Simulation summary

| Crystal | Case | Method | Remark | Length of the new Al-N bond in the product [Å] |
|---|---|---|---|---|
| a-Si3N4 with 4.3 NH2/nm² and 4.3 NH/nm² | reaction N-H* + AlEt3 → N-AlEt2* + C2H6 (AlEt3 = triethylaluminium), cell footprint 1.16 nm² | r2SCAN+rVV10 | its edge-sharing tetrahedra may be unusually reactive; one patch of a glass that a learned potential made; the slab has a lower form | 1.78 |